First-principles data

A sheet of GeSb2S4 was studied in DFT (PBE) (remark: doubtful), where its E_vac − E_VBM equals 5.1 eV.

A sheet of ZrSnS4 was studied in DFT (PBEsol), where its E_vac − E_VBM equals 6.6 eV.

A two-dimensional (2D) nanosheet of HfZrN2Cl2 was studied in DFT (PBE) (remark: doubtful), where its E_vac − E_VBM equals 6.8 eV.

Within PBE0@PBE, a two-dimensional (2D) nanosheet of BaSb2Te4 is found to have an E_vac − E_VBM of 6.0 eV.

A sheet of Mo2SSe3 (+3.2% uniaxial strain along a shortest lattice vector, other dimensions held) was studied in DFT (PBE) (remark: doubtful), where its E_vac − E_VBM equals 5.3 eV.

Within MS2, a sheet of PtSe2 is found to have an E_vac − E_VBM of 5.8 eV.

A two-dimensional (2D) nanosheet of LiBr (in-plane εxx = εyy = +1.6%) was studied in PBE+D4, where its E_vac − E_VBM equals 7.2 eV.

Within PBE+D2, a two-dimensional (2D) nanosheet of MgI2 is found to have an E_vac − E_VBM of 6.3 eV.